When the (111) facet of NiSi (Pnma) (outer planes as cut: Si/Ni/Ni/Si at depths of 0.0/0.7/1.0/1.7 Å, axes: 5.2 × 3.4 × 5.6 Å) is calculated with RPBE//rev-vdW-DF2 (remark: not checked against measurements; the surface reconstructs far from this termination), the work function is 4.7 eV. In experiments on NiSi (Pnma), the work function is 4.84 eV.

We ran r2SCAN+rVV10 on the reaction NH2(g) + H* → NH3(g) (abstraction by a radical) at a surface Ga atom on H/GaN(0001) (75% H coverage of the top-layer atoms, lateral cell area 1.05 nm²) (remark: this method missed its lab check on barriers) and found that its activation barrier (from the adsorbed state) is 0.03 eV, its transition-state energy (relative to the separated reactants) is -1.75 eV, its reverse barrier (from the adsorbed products) is 1.46 eV and its overall barrier (largest rise from any state to a later one, desorption included) is 1.97 eV.

When Ni_i in c-BN (neutral defects at 1e20 cm⁻³) is calculated with PBEsol (partly with r2SCAN force constants) + T-matrix and Boltzmann transport (remark: the same calculation in r2SCAN missed its lab check; rough, as a distortion around the defect is nearly unstable), the lattice thermal conductivity at 300 K (with only the defect's force-constant change, as if it had no mass) is 247 W/(m K).

We ran LAK + Landauer transport on the CsCl-type RuAl Σ3 (112)[1-10] symmetric tilt boundary with Al replacing Ru (solute coverage of 4.59 nm⁻²) (remark: the same calculation in r2SCAN missed its lab check on pure metals' clean boundaries; the solute changed the boundary's structure; may not be converged) and found that its specific resistance added to the clean boundary's is 1.22 fΩ m², its specific resistance is 1.92 fΩ m², its mean electron reflection probability is 72.4 % and its Landauer conductance per area is 0.3768 ×10¹⁵ S/m².

When the Al_Ru defect 3.0 Å below the Ru(10-10) surface is calculated with RPBE on rescaled rev-vdW-DF2 geometries (remark: the same calculation in rev-vdW-DF2 missed its lab check on pure metals), the substitution energy (Al taken from solid Al, Ru returned to solid Ru) is -0.64 eV and the segregation energy (from the like site 4.6 Å deep, negative if this site is favored) is 0.02 eV.

We ran r2SCAN+rVV10 on ZrO2:Sr (Pca2₁, 3.12% cation-site substitution, 1.56% of O sites vacant for charge balance) (uniform switching with polar-spacer interchange, (001) film, ε_biax = +2%, one quasirandom Zr31SrO63 cell) and found that its mean travel of the anions relative to the cations is 0.486 Å and its effective charge of an anion over its travel is -1.89 e.

When the reaction [C4H9S]* + Hf(OtBu)4 → OtBu* + [C4H9S]Hf(OtBu)3 (Hf(OtBu)4 = tetrakis(tert-butoxo)hafnium) at a full inhibitor layer of butanethiol (bound by BuSH + OH* → C4H9S* + H2O; 3.3 per nm²) on amorphous HfO2 with 6.7 OH per 100 Å² of surface (1.19 nm² periodic slab, gas held at 10 Pa) is calculated with transition-state theory on ωB97M-V//r2SCAN+rVV10 (remark: not checked against measurements; crowded by its periodic images; from a constrained structure, not a true saddle; one patch of a glass that a learned potential made; with estimated vibrations), the log10 of the rate constant of the reaction from the adsorbed state in s⁻¹ (250 °C) is -6.0.

We ran ωB97M-V without VV10//ωB97X-D3(BJ) on gaseous SbH2I (name: dihydridoiodoantimony) and found that its dipole moment is 1.94 D.

We ran r2SCAN+rVV10 on the reaction O-H* + MoF6 → O-MoF5* + HF at a full inhibitor layer of (dimethylamino)trimethylsilane (bound by SiMe3(NMe2) + H* → SiC3H9* + C2H7N; 2.8 per nm²) on amorphous SiO2 with 4.1 OH per nm² (1.45 nm² cell) (remark: one patch of a glass that a learned potential made; the slab has a lower form) and found that its Bader charge of the reacting O atom at the transition state is -1.35 e, its Bader charge of the reacting H atom at the transition state is 0.71 e, its Bader charge of the reacting Mo atom at the transition state is 3.16 e and its Bader charge of the reacting F atom at the transition state is -0.71 e.

When the gas-phase reaction Co(MeCp)(CO)2 + NH3 → Co(NH2)(CO)2 + MeCpH is calculated with ωB97M(2)//PBE0-D3(BJ) (remark: not checked against measurements; the saddle lies below the separated products; the products need a change of spin; the barrier from the reactants' complex may be much higher), the activation enthalpy at 298 K (one step, from separated reactants) is 218.6 kJ/mol.

When the aqueous reaction HF + H14Si9 (SMILES [SiH2]1[SiH]2[SiH2][SiH]3[SiH2][SiH]1[SiH2][SiH]3[SiH2]2) → H15FSi9 (SMILES F[SiH]1[SiH2][SiH]2[SiH2][SiH2][SiH2][SiH]([SiH2]1)[SiH2]2) (solutes in molecular (undissociated) form, 1 M in pure water, implicit solvation only) is calculated with ωB97M-V/C-PCM//B3LYP-D4 (remark: checked against only a few measurements), the Gibbs energy of reaction at 25 °C is -71.8 kJ/mol.

When an O atom (bonded to 4 In; 3.46 Å from the defect) at interstitial H (charge -1; as H on metal; nearest metals In at 1.9 Å, In at 1.9 Å, In at 2.1 Å, In at 3.0 Å and In at 3.2 Å) in amorphous In-Zn oxide (In:Zn = 5:1) is calculated with HSE06 on r2SCAN geometries (remark: such values missed their lab check; a learned potential made the glass; usually not the lowest form at this charge), the quadrupole coupling C_Q of ¹⁷O is -3.22 MHz.